Simulation summary

At the HSE06+SOC level, the In<sub>x</sub>Ga<sub>1−x</sub>P (x = 0.3125)–Al<sub>x</sub>Ga<sub>1−x</sub>P (x = 0.0625) heterointerface, coherently strained to (001)-oriented Al<sub>0.3125</sub>Ga<sub>0.6875</sub>P shows a conduction band discontinuity ΔE<sub>c</sub> (positive if higher in Al<sub>0.0625</sub>Ga<sub>0.9375</sub>P) of 0.035 eV, a valence band discontinuity ΔE<sub>v</sub> (positive if higher in In<sub>0.3125</sub>Ga<sub>0.6875</sub>P) of 0.183 eV, a computed band gap E<sub>g</sub> of In<sub>0.3125</sub>Ga<sub>0.6875</sub>P of 1.995 eV and a computed band gap E<sub>g</sub> of Al<sub>0.0625</sub>Ga<sub>0.9375</sub>P of 2.213 eV.
At the HSE06+SOC level, the In<sub>0.25</sub>Ga<sub>0.75</sub>As<sub>0.1875</sub>Sb<sub>0.8125</sub>–GaSb heterointerface, coherently strained to (001)-oriented GaSb shows a conduction band discontinuity ΔE<sub>c</sub> (positive if higher in GaSb) of 0.293 eV, a valence band discontinuity ΔE<sub>v</sub> (positive if higher in In<sub>0.25</sub>Ga<sub>0.75</sub>As<sub>0.1875</sub>Sb<sub>0.8125</sub>) of -0.039 eV, a computed band gap E<sub>g</sub> of In<sub>0.25</sub>Ga<sub>0.75</sub>As<sub>0.1875</sub>Sb<sub>0.8125</sub> of 0.335 eV and a computed band gap E<sub>g</sub> of GaSb of 0.589 eV.
According to a dielectric-dependent hybrid+SOC, the KTa<sub>x</sub>Nb<sub>1−x</sub>O<sub>3</sub> (x = 0.75)–NaNbO<sub>3</sub> heterointerface, coherently strained to (001)-oriented SrTiO<sub>3</sub> (remark: this method failed a lab check: barrier for electrons) has a conduction band discontinuity ΔE<sub>c</sub> (positive if higher in NaNbO<sub>3</sub>) of -0.007 eV.
At the HSE06+SOC level, the Hg<sub>0.25</sub>Zn<sub>0.5625</sub>Cd<sub>0.1875</sub>Se<sub>0.4375</sub>Te<sub>0.5625</sub>–Zn<sub>x</sub>Mg<sub>1−x</sub>Te (x = 0.8125) heterointerface, coherently strained to (001)-oriented GaSb shows a conduction band discontinuity ΔE<sub>c</sub> (positive if higher in Zn<sub>0.8125</sub>Mg<sub>0.1875</sub>Te) of 1.034 eV, a valence band discontinuity ΔE<sub>v</sub> (positive if higher in Hg<sub>0.25</sub>Zn<sub>0.5625</sub>Cd<sub>0.1875</sub>Se<sub>0.4375</sub>Te<sub>0.5625</sub>) of -0.007 eV, a computed band gap E<sub>g</sub> of Hg<sub>0.25</sub>Zn<sub>0.5625</sub>Cd<sub>0.1875</sub>Se<sub>0.4375</sub>Te<sub>0.5625</sub> of 1.051 eV and a computed band gap E<sub>g</sub> of Zn<sub>0.8125</sub>Mg<sub>0.1875</sub>Te of 2.077 eV.